Calculated properties

Ti-doped Si₃Ge (P-4m2, 6.25% of Ge sites substituted, 7.5×10²⁰ cm⁻³), ordered alloy supercell, periodic charge-neutral doping, pristine r2SCAN lattice constants, SOC not included by HSE06 on r²SCAN geometries (remark: not checked against measurements) → zone-folding-corrected conduction-band group velocity relative to the undoped band's, at the Fermi level that one electron per dopant would give 0.78, spectral weight of the unfolded conduction band at the hypothetical EF for n = N_dopant 55 %, titanium admixture in the conduction band at the level reached if each dopant gave one electron 44 %, projection of the pristine host conduction band onto the atom the dopant replaces, at the Fermi energy assuming one electron per dopant 1.7 %
the gas-phase dissociative electron attachment e⁻ + NbCl5(NCMe) → NbCl4(NCMe)⁻ (rearranged) + Cl, NCMe: acetonitrile by B2GP-PLYP-D3(BJ)//ωB97X-D3(BJ) (remark: not checked against measurements; a ground state's spin is unsure) → thermodynamic threshold energy at 0 K 0.45 eV
α-aluminum(III) oxide, La_Al-La_Al, charge +1, spin 1/2, about C1 symmetry, nucleus: Al with 6 O at 1.81 to 1.97 Å, 1.97 Å from the atom with the most spin by r²SCAN on HSE06 geometries → Voronoi spin population of the atom 0.002 electrons
oxygen vacancy (V_O) in amorphous indium gallium zinc oxide with In:Ga:Zn = 1:3:6, 32 electron-trapping sites sampled, Fermi level at the CBM by HSE (remark: a learned potential made the glass; not checked against measurements) → fraction of sites for which q = 0 is the stable charge state 56 %, fraction of sites for which q = +2 is the stable charge state 44 %
cubic indium monophosphide [F4̄3m], point defect In_P, charge +3, spin 1/2, about Cs symmetry, nucleus: In with 4 P at 2.54 to 2.57 Å, 6.52 Å from the atom with the most spin, mean of 2 alike by DD-PBE0 on HSE06 geometries (remark: this charge is never the stable one; the isotropic part lacks core polarization) → isotropic hyperfine coupling constant a_iso for ¹¹⁵In 17.7 MHz, axial hyperfine parameter b for indium-115 (with A∥ = a + 2b) 4.37 MHz
zircon-type hafnium(IV) silicate, Hᵢ-Al_Si, charge -1, spin 1/2, about C1 symmetry, nucleus: O with 1 Al at 1.75 Å, 1 H at 1.90 Å and 2 Hf at 2.04 to 2.20 Å, 1.9 Å from the atom with the most spin by HSE (remark: this charge is never the stable one) → ¹⁷O principal hyperfine coupling constant (smallest in magnitude) -41.6 MHz, intermediate-magnitude principal value of the ¹⁷O hyperfine tensor -42.0 MHz, ¹⁷O HFC principal value Aii (greatest in magnitude) -103 MHz, core contribution to the ¹⁷O Fermi contact term 16.4 MHz
aminated m-HfO₂(001) (bridging NH₂: 3.8 nm⁻², bridging OH: 3.8 nm⁻²), band of the twist of NH2 bonded to two Hf (mixed with the wag of NH2 bonded to two Hf; 3 modes per cell) at the reacting site before the step N-H* + HfCl4 → N-HfCl3* + HCl, 1.1 nm² surface cell by r²SCAN+rVV10 (remark: such values missed their lab check in r2SCAN+rVV10) → harmonic frequency ω of the band's lowest-frequency mode 682 cm-1, harmonic wave number of the uppermost mode in the band 692 cm-1
reaction PtF6* → PtF5* + F* on Si-terminated PtSi(011) (axes b < a < c) precovered with 3.8 CH3 per nm², supercell area of 1.58 nm² by harmonic transition-state theory on rev-vdW-DF2 (remark: this method missed its lab check on clean surfaces' barriers; any barrier to entering the layer is left out; no saddle, as the path falls straight to the products; may be too fast, as any rise to the separated fragments isn't counted; further bonds break past the saddle) → log10 of the reactive sticking coefficient at 300 °C, neglecting site blocking by the layer 0.0
cyclo[C(CH₃)(NCH₃)N(CH₃)SiH] on NiSi(010) with mixed Ni–Si termination (cell axes ordered b < a < c) by rev-vdW-DF2 (remark: this method missed its lab check; some starts fell apart, so it may be short-lived) → formation energy relative to CH₄(g), NH₃(g), SiH₄(g) and H₂(g) 2.54 eV
amorphous In-Ga-Zn-O (In:Ga:Zn = 3:1:1), O atom (neighbours Zn at 1.94 Å (which has 4 O), Zn at 1.95 Å (5 O), In at 2.08 Å (6 O), In at 2.45 Å (6 O)), pristine, quenched model 6 by LAK ΔSCF on r²SCAN geometries (remark: not checked against measurements; a learned potential made the glass) → O 1s binding energy relative to the average for oxygen in the defect-free film -0.39 eV
Zn substituting for Cu at the (211) twin boundary in θ-CuAl2, one solute atom per 0.74 nm² by GGA-PBEsol (remark: not checked against measurements) → ΔW_sep per solute atom (Rice-Wang), solute at the most stable site of either fracture surface, negative for embrittlement -0.29 eV
cubic gallium monoarsenide (GaAs) [F4̄3m], mode I cleavage on (111), stepped cut, 8.02 Å × 8.02 Å cell with a cell angle of 60° by r²SCAN+rVV10 on r²SCAN geometries (remark: not checked against measurements; may depend on the slab's thickness) → relaxed W_sep (two-surface total, lowest-energy r2SCAN geometry found) 2.06 J/m^2